Formula  Case  Functional  O-P bond distance at the defect in the 64-site cell with one k-point [angstrom]
alpha-germanium  complex of phosphorus at a substitutional site and oxygen at an interstitial site (P_Ge–Oᵢ), defect charge +1, Cs point symmetry, lattice constants taken from experiment  PBEsol  1.586